Calculated properties

At the rev-vdW-DF2 level, an interstitial B atom beneath the Rh(100) surface (1.7 B atoms/nm², lowest-energy site 2.15–4.3 Å below the surface) (remark: this method missed its lab check on pure metals) shows an absorption energy (B taken from gaseous BH3 minus 3/2 H2, negative if exothermic) of -1.26 eV and an energy relative to B on the surface of 1.07 eV.

According to r2SCAN+rVV10 on rescaled rev-vdW-DF2 geometries, an interstitial B atom beneath the Ru(10-11) surface (1.5 boron atoms per nm², in the most stable of the sites lying up to 2.15 Å under the surface) (remark: the same calculation in rev-vdW-DF2 missed its lab check on pure metals; a host atom moved far off its site) has an absorption energy (B taken from gaseous BH3 minus 3/2 H2, negative if exothermic) of -0.81 eV and an energy relative to B on the surface of 1.55 eV.

According to RPBE on rescaled rev-vdW-DF2 geometries, subsurface interstitial Cl under the Al-terminated γ-TiAl(110) surface (indices of the four-atom cell, 1.5 Cl atoms/nm², most stable site 2.15 to 5 Å deep) (remark: the same calculation in rev-vdW-DF2 missed its lab check on pure metals; metastable, as a structure with a displaced host atom lies lower) has an absorption energy (Cl taken from gaseous HCl minus ½ H2, negative if exothermic) of 3.51 eV and an energy relative to Cl on the surface of 4.56 eV.

At the BEEF-vdW on rescaled rev-vdW-DF2 geometries level, an interstitial Cl atom beneath the Mo(100) surface (1.3 Cl atoms/nm², lowest-energy site 2.15–4.3 Å below the surface) (remark: the same calculation in rev-vdW-DF2 missed its lab check on pure metals; metastable, as a structure with a displaced host atom lies over 1 eV lower) shows an absorption energy (Cl taken from gaseous HCl minus ½ H2, negative if exothermic) of 6.56 eV and an energy relative to Cl on the surface of 8.73 eV.